## C (Fd-3m), W on C's site, charge -1, 1 unpaired electron
HSE06 results
remark: rough, as its electronic state depends on the k-points; the force constants are rough
W–C bond-stretching force constant (4 nearest C neighbours): 36.7 eV/Å²